HSE06 run on ordered Ga0.125Al0.875N (Cm, no. 8), Ba on the Al site, an ordered alloy, on the 2a site with 4 N neighbours at a mean 1.90 Å (remark: a lower state may be missing; not checked against measurements) finished: free-to-bound emission linewidth at 300 K (electron capture in charge state 0) = 0.58 eV
HSE06 run on ordered ZnSe0.25S0.75 (P-43m, no. 215), Cr on the Zn site, an ordered alloy (remark: this method missed its lab check on levels) finished: free-to-bound emission linewidth at 300 K (electron capture in charge state +1) = 0.38 eV
DD-RSH-CAM run on 3R-moly disulfide, Ru on the Mo site finished: free-to-bound emission linewidth at 300 K (electron capture in charge state +1) = 0.25 eV